Calculated properties

According to ωB97X-D3(BJ), the oxidative addition reaction [Ir(cod)(acac)] + SiH4 → [IrH(SiH3)(cod)(acac)] in the gas phase (acac: acetylacetonate, cod: 1,5-cyclooctadiene) has a r(Si···H) in the product (cleaved bond) of 2.65 Å, a product Mayer bond order for the broken silicon–hydrogen bond of 0.07, a product Ir-Si bond length (bond formed by the reaction) of 2.35 Å, a MBO(Ir–Si) for the new bond in the product of 0.93, a product Ir-H bond length (bond formed by the reaction) of 1.57 Å and a MBO(Ir–H) for the new bond in the product of 0.85. At the B3LYP-D4/C-PCM level, the intermediate in the aqueous oxidation of the Si-H bond of Si(SiH3)(CH3)(OH)-H (a cluster model of silicon with carbon) by HO2⁻ (3 further explicit waters, etchant at 1 mol/L, multistep oxidation; at this point: adduct) shows an internuclear distance of the scissile Si–H bond to the leaving group of 1.496 Å. At the ωB97X-D3(BJ) level, an intermediate in the gas-phase oxidative addition of SiH4 to PtCl2(CO) to give PtH(SiH3)Cl2(CO) (total spin 0, having both the existing and the new bonds) shows a Si-H internuclear distance for the bond broken in going from reactants to products of 1.72 Å, a bond order (Mayer) of the Si–H bond broken on going from reactants to products of 0.40, a Pt-Si internuclear distance for the bond formed in going from reactants to products of 2.46 Å, a Pt-Si Mayer bond order (bond formed by the reaction) of 0.59, a Pt-H internuclear distance for the bond formed in going from reactants to products of 1.63 Å and a Pt-H Mayer bond order (bond formed by the reaction) of 0.49. At the B3LYP-D4/C-PCM level, the intermediate in the aqueous cleavage of the Si-H bond of Si(GeH3)2(OH)-H (a cluster model of SiGe) by HF (3 further explicit waters, etchant at 1 mol/L, associative path; at this point: adduct) shows an internuclear distance of the scissile Si–H bond to the leaving group of 1.490 Å, a Si–F bond distance (new bond) of 1.828 Å and an angle between the newly formed bond and the leaving-group bond of 89 deg. According to ωB97X-D3(BJ), the gas-phase insertion SiH2I2 + SiCl2 → SiHCl2SiHI2 has a reacting Si-H bond length in reactant 1 of 1.48 Å, a Mayer bond order (MBO) of the reactive Si–H bond in the first reactant of 0.94 and a Hirshfeld charge q_Si in reactant 1 of 0.24 e. According to ωB97X-D3(BJ), the transition state for gas-phase abstraction from SiHCl3 by atomic chlorine to give SiCl3 and HCl (reaction path with spin multiplicity 2) has a length of the Si-H bond being cleaved of 1.47 Å, an order of the breaking silicon-hydrogen bond from Mayer analysis of 0.93, an interatomic distance R(Cl-H) of the incipient bond of 2.82 Å and a Mayer bond order between the bond-forming Cl and H atoms of 0.00. At the B3LYP-D4/C-PCM level, the second transition state in the aqueous oxidation of the Si-H bond of Si(OH)F2-H by H2O2 (3 further explicit waters, etchant at 1 mol/L, multistep oxidation; at this point: H-O forms, Si-H breaks, O-O breaks and H transfer) shows an internuclear distance of the scissile Si–H bond to the leaving group of 1.542 Å and an imaginary-mode frequency νi (magnitude) of 578 cm^-1. At the ωB97X-D3(BJ) level, gaseous SiH2(OSiH3) (name: dihydrido(siloxo)silicon) shows a distance between the central Si atom and a coordinating H atom of 1.493 Å, a distance between the central Si atom and a coordinating O atom of 1.642 Å, a H-Si-H angle (at the central atom) of 110 degrees, a smallest H-Si-O angle (at the central atom) of 108 degrees and a largest H-Si-O angle (at the central atom) of 110 degrees. According to ωB97X-D3(BJ), gaseous SiHFCl (name: chlorofluorosilyl radical) has a Si–H distance of 1.488 Å, a Si–F distance of 1.600 Å, a Si–Cl distance of 2.043 Å, a θ_Cl-Si-F of 108 deg, a θ_Cl-Si-H of 108 deg and a θ_F-Si-H of 107 deg. At the B3LYP-D4/C-PCM level, the second transition state in the aqueous cleavage of the Si-H bond of Si(SiH3)2F-H (a cluster model of silicon) by OH⁻ (3 further explicit waters, etchant at 1 mol/L, associative path; at this point: Si-H breaks and 2 H transfers) shows an internuclear distance of the scissile Si–H bond to the leaving group of 2.103 Å and an imaginary-mode frequency νi (magnitude) of 874 cm^-1. At the ωB97X-D3(BJ) level, gaseous SiH3(OSiMe3) (name: (trimethylsiloxy)silane) shows a distance between the central Si atom and a coordinating H atom of 1.489 Å, a distance between the central Si atom and a coordinating O atom of 1.631 Å, a smallest H-Si-H angle (at the central atom) of 108 degrees, a largest H-Si-H angle (at the central atom) of 109 degrees, a smallest H-Si-O angle (at the central atom) of 109 degrees and a largest H-Si-O angle (at the central atom) of 111 degrees. According to ωB97X-D3(BJ), the transition state of the gas-phase oxidative addition NbCp(CO)3 + SiH4 → NbH(SiH3)Cp(CO)3 (singlet path, step 2 of 2) has a Si-H internuclear distance for the bond broken in going from reactants to products of 1.80 Å, a bond order (Mayer) of the Si–H bond broken on going from reactants to products of 0.32, a Nb-Si internuclear distance for the bond formed in going from reactants to products of 2.64 Å, a Nb-Si Mayer bond order (bond formed by the reaction) of 0.69, a Nb-H internuclear distance for the bond formed in going from reactants to products of 1.82 Å and a Nb-H Mayer bond order (bond formed by the reaction) of 0.49.